Simulation summary

Q: What does HSE06 give for an N vacancy with 2 H atoms added near the interface between Al₂O₃ and GaN(0001) (1.5 Å into the GaN from its (0001) gallium-face interface with Al₂O₃ (interface 1)) (remark: one site in one model; the defect moves or rebonds away from this site; includes a wider rearrangement of the stack; not checked against measurements)?
A: The total energy gain from adding 2 free H atoms, charge state +2 throughout is 3.55 eV, the total energy gain from adding 2 free H atoms, charge state +1 throughout is 3.34 eV and the dissociation energy into 2 free H atoms, Fermi level at the CBM of GaN is 3.98 eV.